Calculated properties

compound & case & functional & average length of the stretching bonds [Å] \\
\hline
hydroxylated (101) face of α-cristobalite SiO$_2$ with 4.9 OH nm⁻² present as single silanols & band of the Si-O stretch of OH bonded to Si (the higher in wavenumber of 2 such; one mode per cell) at the reacting site before the step O-Hf(C5H5)(NMe2)2* → O-HfH(C5H5)(NMe2)* + MeN=CH2 (earlier: HfCp(NMe2)3 binds at O-H and loses NMe2 as HNMe2), in-plane cell area of 1.6 nm² & rev-vdW-DF2 & 1.623 \\